First-principles data

r2SCAN gives HfFeRh2 (I4/mmm) a ρ_calc of 12.02 g/cm³, an energy above the convex hull of competing phases of 108 meV/atom, an E_coh of 6.05 eV/atom and a Fermi-level density of states of 0.93 per eV per atom.